* ZnCa<sub>4</sub>O<sub>5</sub> (I4): DFT-LDA calculated energy band gap 3.2 eV
* potassium oxide (K<sub>2</sub>O) (R-3m): DFT (PBEsol) elastic constant C<sub>11</sub> 32.04 GPa, elastic constant C<sub>12</sub> 7.87 GPa, elastic constant C<sub>13</sub> 1.66 GPa, elastic constant C<sub>33</sub> 2.68 GPa, elastic constant C<sub>44</sub> -0.04 GPa
* RhHf<sub>3</sub> (Cmcm), using the Ti<sub>3</sub>Rh cell parameters: DFT (PBEsol) θ<sub>D</sub>^el 299.9 K
* In<sub>2</sub>CoNi<sub>2</sub>Pd (Cmmm): PET-OMat-S (machine-learned potential) bulk elastic modulus 103 GPa
* Ga<sub>3</sub>Zn (P4/mmm), +0.5% axial strain in the [110] direction: r2SCAN meta-GGA a 2.757 angstrom, cell length c 8.930 angstrom, mass density 6.718 g/cm^3, mean NN distance 2.757 angstrom, shortest Zn–neighbor distance in the first coordination shell 2.757 angstrom, longest Zn bond length in the first coordination shell 2.855 angstrom
* BaCaO₂ (P4/mmm, No. 123): DFT-LDA volume per atom 17 Å^3/atom
* AgBaTeF (P4/nmm), using the EuAgTeF cell parameters: r2SCANh calculated direct band gap 2.603 eV
* silicon tetrabromide (SiBr<sub>4</sub>) (C2/c): mBEEF median photon energy of the optical transitions 9.886 eV
* CdZnSr<sub>4</sub>Si<sub>4</sub>O<sub>2</sub>S<sub>12</sub> (P-4): r2SCAN meta-GGA bulk elastic modulus 46 GPa
* uranium digermanide (UGe<sub>2</sub>) (Cmmm), under biaxial strain of +4.5% in the (100) plane: DFT-LDA volume per atom 20 Å^3/atom
* α-CTa<sub>2</sub>, P = 5 GPa: r2SCAN meta-GGA a 3.095 angstrom, cell length c 4.920 angstrom, mass density 15.22 g/cm^3, mean NN distance 2.181 angstrom, shortest Ta–neighbor distance in the first coordination shell 2.181 angstrom, longest Ta bond length in the first coordination shell 2.181 angstrom [experiment: CTa2 (P-3m1) at ambient pressure: density = 15.1 g/cm³ (298 K); CTa2 (anti-CdI2 type, P-3m1) at ambient pressure: a = 3.104, c = 4.939 Å (neutron powder diffraction)]
* Cu4P3S4 (P-1), -2.4% biaxial strain in the (001) plane, other dimensions held: MACE-MPA-0 (machine-learned potential) strain energy 6.571 meV atom⁻¹, average in-plane stress (tensile positive) -2.395 GPa
* RbCuMgS2 (Cmme): DFT (PBEsol) volume per atom 24 Å^3/atom
* silver pyrosilicate (Ag<sub>6</sub>Si<sub>2</sub>O<sub>7</sub>) (P2/c): r2SCAN meta-GGA a 7.952 angstrom, b-axis length 5.286 angstrom, cell length c 10.59 angstrom, mass density 6.724 g/cm^3, mean NN distance 1.876 angstrom, shortest Ag–neighbor distance in the first coordination shell 2.179 angstrom [experiment: density = 6.58 g/cm³ (monoclinic, single crystal)]
* C<sub>6</sub>H<sub>14</sub>N<sub>4</sub>O<sub>4</sub>Te<sub>2</sub> (P-1): r2SCAN+D3(BJ) (remark: doubtful) electron effective mass 3.34 m_e
* PbSrSCl<sub>2</sub> (P2/m): SOGGA11-X calculated energy band gap 4.5 eV
* ScYSe (P4/nmm), under biaxial strain of -0.8% in the (001) plane: OFR2 electronic density of states near the Fermi level (within about 0.2 eV) 0.797 states/eV per atom
* CdPb<sub>3</sub>Se<sub>4</sub> (I4/mmm), P = 4 GPa: r2SCAN meta-GGA volume per atom 26 Å^3/atom
* InGaPAs (Cm): r2SCAN meta-GGA shortest In–neighbor distance in the first coordination shell 2.508 angstrom, longest In bond length in the first coordination shell 2.634 angstrom
* Co<sub>4</sub>Mo<sub>4</sub>SiGe<sub>3</sub> (P-43m): DFT (PBEsol) formation energy -0.1 eV/atom
* TiPtGeSi (Pmn21): DFT (PBEsol) volume per atom 15 Å^3/atom
* TiZr<sub>3</sub>O<sub>8</sub> (P-43m): MN15-L harmonic average of the effective mass of holes over crystal directions 2.279 m_e
* Cu<sub>2</sub>AgNi (P2/m): SOGGA volume per atom 12 Å^3/atom
* Ni<sub>7</sub>LaO<sub>12</sub> (Im-3): DFT (PBEsol) electronic density of states near the Fermi level (within about 0.4 eV) 0.694 states/eV per atom, spin polarization ratio near the Fermi energy -21.42 %, max. atomic spin moment m<sub>s</sub> 0.489 μ_B